HSE06@PBE run on In2Hf2O7 (space group C2/m), (010) surface, 4.5 Å film finished: conduction band minimum below the vacuum level = 3.68 eV
LAK run on ZrMo2O8, sheet finished: conduction band minimum below the vacuum level = 5.49 eV
PW91 run on Ga2AlAsSb2, film, in (010) orientation,, thickness ≈ 9 Å, indexed as {100} in the underlying tetragonal cell, P substituted for the outermost As finished: conduction band minimum below the vacuum level = 4.09 eV
r2SCAN run on Pb4TeSSe2 (space group P4mm), (110) surface, 12.3 Å film finished: conduction band minimum below the vacuum level = 3.49 eV
PBEsol run on zinc-blende ZnO, (110) surface plane, 9.7-Å-thick slab finished: conduction band minimum below the vacuum level = 4.90 eV [experiment: ZnO (P63mc): electron affinity = 4.3 eV (n-type)]
PBE run on ordered Ga0.5Al0.5BN2 (space group P3m1, #156), (11-20) surface plane, 7.2-Å-thick slab finished: conduction band minimum below the vacuum level = 2.99 eV
HSE06@PBE run on ZnTa2O6 (space group C2), (001) surface, 5.8 Å film finished: conduction band minimum below the vacuum level = 1.77 eV
LDA run on romarchite (tin monoxide), atomically thin sheet, layer count 2 finished: conduction band minimum below the vacuum level = 3.77 eV [experiment: SnO (P4/nmm): electron affinity = 3.8 eV (printed film about 4 nm thick, UPS)]
PBE run on SnS2 (space group I-42d), (110) surface, 7.6 Å film finished: conduction band minimum below the vacuum level = 4.73 eV [experiment: SnS2 (P-3m1): electron affinity = 4.24 eV]
r2SCAN run on ordered HgS0.5Se0.5 (space group P3m1, #156), (11-20) surface plane, 10.6-Å-thick slab finished: conduction band minimum below the vacuum level = 4.92 eV
HSE06 run on molybdenum disulfide (MoS2), atomically thin sheet finished: conduction band minimum below the vacuum level = 3.89 eV
PBEsol run on MoSSe (space group P-3m1, #164), atomically thin sheet, layer count 3 (remark: doubtful) finished: conduction band minimum below the vacuum level = 4.69 eV